| compound | space group | case | functional | HSE06+SOC band gap of the bands used [eV] |
|---|---|---|---|---|
| RbGaSb₄ | Pnma, #62 | temperature: 300, bands: hse06, carriers: holes, doping: 19 | r²SCAN's bands fitted to HSE06's (with spin-orbit coupling) | 0.79 |
| Cd2Se3S | Pc | - | r²SCAN's bands fitted to HSE06's (with spin-orbit coupling) | 1.59 |